Computed values

- GeTcO<sub>4</sub> (112) surface (#109): r²SCAN (remark: may be polar) surface energy 1.60 J/m²